Task: estimate the LAK on r²SCAN geometries result for an O atom (bonded to 2 In and 2 Zn at 1.92 to 2.21 Å) in underdense amorphous InGaZnO4 of density 5.24 g/cm³ (defect-free, quenched sample 2) (remark: such values missed their lab check; a learned potential made the glass).
Answer: electric quadrupole coupling constant C_Q of the O-17 nucleus -1.80 MHz